First-principles data

monoclinic Si5GeN8 (space group No. 9), +2% equibiaxial strain in (001), other strain components zero by PBEsol => strain energy 13.44 meV/atom, mean in-plane stress (negative in compression) 9.855 GPa
antifluorite Na2Te, uniaxially strained by +1.6% along [111] by PBE+D3(BJ) => strain energy 0.958 meV/atom, uniaxial normal stress (compression negative) 0.574 GPa